Simulation summary

When Mg2SnO4 (Pbam) is calculated with GGA-PBEsol, the cell volume per atom is 11.2 Å3/atom.